DFT results

With rev-vdW-DF2 on r2SCAN+rVV10 geometries, we obtain for free-standing porous graphene (ten atoms of two edge-sharing hexagons removed, all 8 rim atoms singly H-terminated) with one CH₄ molecule on it (remark: r2SCAN+rVV10 missed its lab check on the few such cases measured) a ΔE_ads in the physisorption well (negative when bound) of -0.132 eV. With RPBE//r2SCAN+rVV10, we obtain for the reaction AlCH3(g) → AlCH3* (adsorption of a growth species) on clean AlN(0001)-(2×2) with Al adatoms (1.00 nm² cell) (remark: not checked against measurements) a ΔE_ads (negative when energetically favorable) of -2.43 eV. Calculations on BH₃ adsorbate on a hydroxylated monoclinic HfO₂(1̄11) surface with terminal and bridging OH coverages of 2.3 and 2.3 per nm², respectively (coverage 0.76 per nm², intact) with ωB97M-V//r2SCAN+rVV10 (remark: not checked against measurements) yield an Ead referenced to 0.5 B₂H₆ of -1.01 eV. With RPBE-D3//r2SCAN+rVV10, we obtain for AlMe2Cl adsorbed on α-cristobalite SiO2(101) with 4.9 single silanols per nm² (coverage 0.61 per nm², intact) (remark: the same calculation in r2SCAN+rVV10 missed its lab check) an adsorption energy referenced to half a gas-phase [AlMe2Cl]2 molecule of -0.55 eV. Calculations on one He atom on free-standing monolayer h-BN with a single B vacancy with rev-vdW-DF2 on r2SCAN+rVV10 geometries (remark: r2SCAN+rVV10 missed its lab check on the few such cases measured) yield a ΔE_ads in the physisorption well (negative when bound) of -0.022 eV. Calculations on clean monoclinic ZrO₂(001) substrate after AlCl₃ adsorption (coverage 0.93 per nm², intact) with HSE06-D3//r2SCAN+rVV10 (remark: not checked against measurements; the surface is metastable, as it has a lower form; at best metastable, as a reacted form is lower in r2SCAN+rVV10) yield an Ead referenced to 0.5 Al₂Cl₆ of -3.19 eV. Calculations on one Ne atom on free-standing pristine hexagonal bilayer SiO2 with HSE06-D3(BJ) on r2SCAN+rVV10 geometries (remark: r2SCAN+rVV10 missed its lab check on the few such cases measured) yield a ΔE_ads in the physisorption well (negative when bound) of -0.036 eV and an energy at the in-pore minimum relative to the free gas of -0.026 eV. With rev-vdW-DF2 on r2SCAN+rVV10 geometries, we obtain for one H2 molecule on free-standing pristine monolayer 1T-PtSe2 (remark: r2SCAN+rVV10 missed its lab check on the few such cases measured) a ΔE_ads in the physisorption well (negative when bound) of -0.037 eV. With BEEF-vdW on rescaled rev-vdW-DF2 geometries, we obtain for the surface-bound S atom on a slab of IrAl(110) with Al and Ir in the top layer (2.0 S atoms/nm², most stable site) (remark: the same calculation in rev-vdW-DF2 missed its lab check on pure metals) an energy of adsorption per S atom from H₂S gas with release of H₂ gas (negative for an exothermic process) of -1.39 eV. With rev-vdW-DF2//r2SCAN+rVV10, we obtain for AlMe2Cl adsorbed on bare α-Al2O3(0001) (coverage 0.73 per nm², intact) (remark: not checked against measurements) an adsorption energy referenced to half a gas-phase [AlMe2Cl]2 molecule of -3.38 eV. Calculations on atomic C on the stepped Mo(321) surface (1.8 C atoms/nm², most stable site) with rev-vdW-DF2 (remark: this method missed its lab check on pure metals) yield a C adsorption energy relative to gas-phase CH₄ − 2 H₂ (negative = exothermic) of 0.99 eV. With ωB97M-V//r2SCAN+rVV10, we obtain for AlMe2Cl on the clean, unpassivated Cu₂O(111) surface (coverage 0.81 per nm², intact) (remark: not checked against measurements; the surface is metastable, as it has a lower form; at best metastable, as a reacted form is lower in r2SCAN+rVV10) an adsorption energy referenced to half a gas-phase [AlMe2Cl]2 molecule of -2.61 eV. With ωB97M-V//r2SCAN+rVV10, we obtain for AlCl3 adsorbed on bare rutile SnO2(110) (coverage 0.78 per nm², intact) (remark: not checked against measurements; partly dissociated, with a bond stretched by over 18%; depends on the slab's thickness) an Ead referenced to 0.5 Al₂Cl₆ of -2.95 eV. Calculations on atomic O on the Al(111) surface (2.0 O atoms/nm², most stable site) with BEEF-vdW on rescaled rev-vdW-DF2 geometries (remark: the same calculation in rev-vdW-DF2 missed its lab check on pure metals) yield an energy of adsorption per O atom from H₂O gas with release of H₂ gas (negative for an exothermic process) of -1.96 eV. Calculations on one CO₂ molecule on free-standing nanoporous monolayer h-BN (one six-atom ring removed, 6 rim atoms each terminated by one H) with HSE06-D3(BJ) on r2SCAN+rVV10 geometries (remark: r2SCAN+rVV10 missed its lab check on the few such cases measured; the molecule can also react with the sheet) yield a ΔE_ads in the physisorption well (negative when bound) of -0.146 eV. Calculations on atomic H on the Al-terminated γ-TiAl(110) surface (indices of the four-atom cell, 1.5 H atoms/nm², most stable site) with rev-vdW-DF2 (remark: this method missed its lab check on pure metals) yield a hydrogen adsorption energy E_ads referenced to gas-phase 1/2 H₂ (negative values are exothermic) of -0.54 eV. With ωB97M-V//r2SCAN+rVV10, we obtain for AlMe2Cl adsorbed on GaN(0001), with OH on three in four of the top Ga atoms and H2O on the rest (coverage 0.95 per nm², intact) (remark: not checked against measurements; the slab has an unscreened polarization field; the surface is metastable, as it has a lower form) an adsorption energy referenced to half a gas-phase [AlMe2Cl]2 molecule of -0.98 eV. Calculations on atomic C on the Pd(111) surface (1.7 C atoms/nm², most stable site) with r2SCAN+rVV10 on rescaled rev-vdW-DF2 geometries (remark: the same calculation in rev-vdW-DF2 missed its lab check on pure metals) yield a C adsorption energy relative to gas-phase CH₄ − 2 H₂ (negative = exothermic) of 1.93 eV. Calculations on one Ne atom on free-standing monolayer 1H-MoS2 with O in place of one S of the upper face with HSE06-D3(BJ) on r2SCAN+rVV10 geometries (remark: r2SCAN+rVV10 missed its lab check on the few such cases measured) yield an adsorption energy (in its physisorption well on the upper side, negative if bound) of -0.053 eV. Calculations on a single Ar atom on a freestanding 1H-MoS₂ monolayer with one S vacancy in the top surface with r2SCAN+rVV10 (remark: r2SCAN+rVV10 missed its lab check on the few such cases measured) yield an adsorption energy (in its physisorption well on the upper side, negative if bound) of -0.151 eV. With vdW-DF2, we obtain for AlMe2Cl adsorbed on TiN(111), with a full layer of O in the places of the next N, and H on one O in three (coverage 1.08 per nm², intact) (remark: not checked against measurements; an idealized termination) an adsorption energy referenced to half a gas-phase [AlMe2Cl]2 molecule of -0.96 eV. Calculations on AlCl3 adsorbed on amorphous Ta2O5 with 4.7 OH per nm² (coverage 0.79 per nm², intact) with r2SCAN+rVV10 (remark: not checked against measurements; partly dissociated, with a bond stretched by over 18%; one small patch, and a learned potential made the glass; the surface is metastable, as it has a lower form) yield an Ead referenced to 0.5 Al₂Cl₆ of -1.91 eV. Calculations on AlMe2Cl adsorbed on GaAs(100)-(2×2), ending in As-S pairs (coverage 0.78 per nm², intact) with ωB97M-V//r2SCAN+rVV10 (remark: not checked against measurements) yield an adsorption energy referenced to half a gas-phase [AlMe2Cl]2 molecule of -0.66 eV. With r2SCAN+rVV10, we obtain for AlCl3 adsorbed on bare zinc-blende ZnS(110) (coverage 0.82 per nm², intact) (remark: this method missed its lab check) an Ead referenced to 0.5 Al₂Cl₆ of -1.30 eV.